Simulation summary

Crystal & Case & Functional & Remark & Result \\
\hline
adsorbate-free Ir(111) surface & ordered monolayer of the alkyne C20H38 (R-C≡CH → RCC* + ½ H2, R = octadecyl) & optB88-vdW on rev-vdW-DF2 geometries & this kind of calculation missed its lab check & packing density with the lowest energy per molecule (out of 3.93, 4.49 and 5.24) 3.93 molecules/nm² \\
adsorbate-free Ni(111) surface & ordered monolayer of the alcohol C8H18O (R-OH → RO* + ½ H2, R = octyl) & BEEF-vdW on rev-vdW-DF2 geometries & this kind of calculation missed its lab check & packing density with the lowest energy per molecule (out of 3.85, 4.81 and 5.5) 3.85 molecules/nm² \\
adsorbate-free ZrN(100) & ordered monolayer of the thiol C8H18S (R-SH → RS* + ½ H2, R = octyl) & BEEF-vdW on rev-vdW-DF2 geometries & this kind of calculation missed its lab check & packing density with the lowest energy per molecule (out of 3.18, 3.82 and 4.77) 4.77 molecules/nm² \\
bare α-Al₂O₃(1-102) slab & ordered monolayer of the carboxylic acid C9H18O2 (R-COOH → RCOO* + H*, R = octyl, H* on a surface anion) & rev-vdW-DF2 & this kind of calculation missed its lab check & packing density with the lowest energy per molecule (out of 2.74 and 4.11) 4.11 molecules/nm² \\
bare RuO2(110) & ordered monolayer of the phosphonic acid C6H7O3P (R-PO(OH)2 → RPO3H* + H*, R = phenyl, H* on a surface anion) & r2SCAN+rVV10 on rev-vdW-DF2 geometries & this kind of calculation missed its lab check; r2SCAN+rVV10's magnetism here may be an artefact; at one density or more, not every molecule is bonded to the surface; at one density or more, protons moved, so the layer isn't quite the equation's product; at one density or more, without spin, though the layer may be magnetic & packing density with the lowest energy per molecule (out of 2.55, 3.4 and 5.1) 2.55 molecules/nm² \\
adsorbate-free TiN(100) & ordered monolayer of the sulfonic acid C10H5F17O3S (R-SO3H → RSO3* + ½ H2, R = 1H,1H,2H,2H-perfluorodecyl) & r2SCAN+rVV10 on rev-vdW-DF2 geometries & this kind of calculation missed its lab check & packing density with the lowest energy per molecule (out of 2.8, 3.2 and 3.74) 3.74 molecules/nm² \\
(111) face of Ge with one Ge–H bond per top-layer atom & ordered monolayer of the alkyne C12H5F17 (Ge-H* + R-C≡CH → Ge-CH=CHR*, R = 1H,1H,2H,2H-perfluorodecyl) & BEEF-vdW on rev-vdW-DF2 geometries & this kind of calculation missed its lab check & packing density with the lowest energy per molecule (out of 2.41, 2.89 and 3.61) 2.89 molecules/nm² \\
bare wurtzite ZnO(10-10) & ordered monolayer of the thiol C6H6S (R-SH → RS* + H*, R = phenyl, H* on a surface anion) & optB88-vdW on rev-vdW-DF2 geometries & this kind of calculation missed its lab check & packing density with the lowest energy per molecule (out of 2.39, 2.98 and 3.98) 2.39 molecules/nm² \\
bare Rh(111) & ordered monolayer of the carboxylic acid C11H5F17O2 (R-COOH → RCOO* + ½ H2, R = 1H,1H,2H,2H-perfluorodecyl) & rev-vdW-DF2 & this kind of calculation missed its lab check & packing density with the lowest energy per molecule (out of 2.3, 2.68 and 3.22) 2.68 molecules/nm² \\
bare tetragonal SrTiO3(001), TiO2-ended & ordered monolayer of C6H6O (R-OH → RO* + H*, R = phenyl, H* on a surface anion) & rev-vdW-DF2 & this kind of calculation missed its lab check & packing density with the lowest energy per molecule (out of 2.2, 3.3 and 4.95) 2.20 molecules/nm² \\
adsorbate-free RuAl(110) & ordered monolayer of the amine C12H27N (R-NH2 → RNH2*, R = dodecyl) & rev-vdW-DF2 & this kind of calculation missed its lab check; r2SCAN+rVV10's magnetism here may be an artefact & packing density with the lowest energy per molecule (out of 3.19, 3.99 and 5.32) 3.19 molecules/nm² \\
bare (-111) surface of the monoclinic polymorph of HfO₂ & ordered monolayer of the carboxylic acid C7H5F9O2 (R-COOH → RCOO* + H*, R = 1H,1H,2H,2H-perfluorohexyl, H* on a surface anion) & optB88-vdW on rev-vdW-DF2 geometries & this kind of calculation missed its lab check & packing density with the lowest energy per molecule (out of 2.29 and 3.44) 2.29 molecules/nm² \\